First-principles data

1. gas-phase ligand exchange Rh(acac)3 + BH3 → RhH(acac)2 + BH2OC(CH3)(CHC(CH3)(O)), acac: acetylacetonate: ωB97X-D3(BJ) r(Rh–O) of the reacting bond in the first reactant 2.00 angstrom, first-reactant Mayer bond order for the Rh–O bond that undergoes reaction 1.11, Hirshfeld charge of Rh in the first reactant 0.56 e, d(B–H) of the reacting bond in the second reactant 1.20 angstrom, Mayer bond order of the reacting B-H bond in the second reactant 0.98, Hirshfeld charge of the boron atom in the second reactant 0.18 e